Crystal, Symmetry, System, Method, Remark, Result
intermetallic Hf6PdIn2, No. 189, "neutral indium-on-hafnium antisite defect (In_{Hf}) (13-fold site), 27-atom supercell", PBEsol, -, density of states within about 0.4 eV of the Fermi energy 0.838 states/eV per atom
ordered NbW0.5Mo0.5, No. 216, "neutral niobium-on-molybdenum antisite defect (Nb_{Mo}), 32-atom supercell", WC, -, density of states within about 0.4 eV of the Fermi energy 0.710 states/eV per atom
TiVGe, I4/mmm, "neutral Ti-on-Ge antisite, 30-atom cell", HSE06, -, density of states within about 0.4 eV of the Fermi energy 0.463 states/eV per atom
ordered GaAs0.5Sb0.5, No. 31, "substitutional tin on the gallium site (Sn_{Ga}) (next to 1 As and 3 Sb), 1-in-16 replacement", HSE06, doubtful, substitutional energy 1.6 eV
Hf3Rh2PdAl3, P31m, "neutral Hf-on-Al antisite, 27-atom cell, from the pure elements", PBEsol, -, ΔE_f 1.4 eV
Ti2VGe2 (titanium vanadium germanide), No. 127, "(100) face, t_film = 9.8 Å", r2SCAN+D3(BJ)-ATM, -, work function φ 4.0 eV
intermetallic Ti5Ru4Rh, No. 123, "(110) face, t_film = 8.6 Å", HSE06, -, work function φ 4.6 eV
NiCuSn2, Pmma, "neutral Ni vacancy, 32-atom cell", r2SCAN, -, density of states within about 0.4 eV of the Fermi energy 0.448 states/eV per atom
BiInO3, Pna21, "(100) surface, 8.9 Å film", HSE06, -, CBM depth below vacuum 3.2 eV
RbCuFCl2, No. 140, -, HSE06, doubtful: it includes the strain energy of another functional's geometry, E_f -1.5 eV atom⁻¹
intermetallic Hf2NiAl3, No. 166, "substitutional niobium on the hafnium site (Nb_{Hf}), 1-in-8 replacement", r2SCAN, -, unit-cell parameter a 5.195 Å; unit cell dimension c 12.23 Å; mean distance between the dopant and its 16 nearest neighbours 3.027 Å; relative variation of the volume per atom -0.953 %
intermetallic ZrNbAl4, No. 216, "neutral aluminum monovacancy (V_{Al}), 24-atom supercell, elemental reference states", HSE06, doubtful: it includes the strain energy of another functional's geometry, ΔE_f 0.7 eV
Pt2PdIn4, -, "(10-11) film, about 7 Å thick (on the ordered crystal's own axes)", HSE06, -, work function φ 4.2 eV
Ti5NbTa2C6, Amm2, -, HSEsol, -, computed band-gap energy 0.0 eV
Ca3Pd2Au, -, "(110) film, about 7 Å thick, with Ag for the outermost Au", HSE06, -, density of states within about 0.2 eV of the Fermi energy 0.282 states/eV per atom
intermetallic Ir2Ni5Ga, No. 69, -, TASK, -, density of states within about 0.4 eV of the Fermi energy 1.245 states/eV per atom
AlB2-type VB2, No. 191, "substitutional hafnium on the vanadium site (Hf_{V}), 1-in-8 replacement", PBEsol, -, density of states within about 0.4 eV of the Fermi energy 0.394 states/eV per atom
Sc6Se5S, C2/m, "neutral S interstitial, 36-atom cell", r2SCAN, -, maximum host-atom displacement Δr_max 0.571 Å
MnCo3Al4, P4/mmm, "neutral Al vacancy (14-fold site), 32-atom cell", r2SCAN, doubtful, average displacement of first-nearest-neighbor atoms away from the defect site -0.040 Å; maximum host-atom displacement Δr_max 0.089 Å
VOF3, -, "neutral O vacancy in a sheet, 40-atom cell", HSE06, -, thickness between the outermost atoms 4.668 Å; average displacement of first-nearest-neighbor atoms away from the defect site 0.549 Å; maximum host-atom displacement Δr_max 1.317 Å
YSc2N3 (yttrium scandium nitride), No. 129, "(100) face, t_film = 9.8 Å", PET-OMAD-S (machine-learned potential), -, surface energy 2.4 J/m²
Tl2WBr6 (thallium tungsten bromide), No. 87, -, PBEsol, -, lowest zone-center optical phonon frequency (negative if imaginary) 20.94 cm^-1
AlGa4Sb3Se3, No. 25, -, HSE12s, -, computed band-gap energy 1.1 eV
BaVRuO6, P312, "(11-20) surface, 5.1 Å film", HSE06, not the ground state, computed band-gap energy 2.7 eV